Crystal & System & Functional & Remark & ¹⁷O QCC (C_Q) [MHz] & Electric field gradient asymmetry parameter \\
\hline
amorphous In-Ga-Zn oxide (In:Ga:Zn = 4:2:3) & O atom (bonded to 2 Ga and 1 Zn; to 1 In, 1 Ga and 1 Zn without the defect; 3.33 Å from the defect) at an O vacancy (charge +2; the missing O was bonded to 2 In, 1 Ga and 1 Zn; nearest metals Zn at 1.8 Å, Ga at 2.5 Å, In at 2.6 Å, In at 2.7 Å and Zn at 3.5 Å) & r2SCAN & such values missed their lab check; a learned potential made the glass; the structure isn't a minimum in HSE06 & 4.53 & 0.34 \\